compound	space group	method	result
Zr3Si2	P4/mbm	r2SCAN meta-GGA	absorptive part of the interband relative permittivity at 3 eV 14; absorptive part of the interband relative permittivity at 5 eV 11
CoPt	I41/amd	r2SCAN meta-GGA	absorptive part of the interband relative permittivity at 0.5 eV 78; absorptive part of the interband relative permittivity at 0.75 eV 52; absorptive part of the interband relative permittivity at 1 eV 41; absorptive part of the interband relative permittivity at 1.25 eV 36; absorptive part of the interband relative permittivity at 1.5 eV 33; absorptive part of the interband relative permittivity at 2 eV 28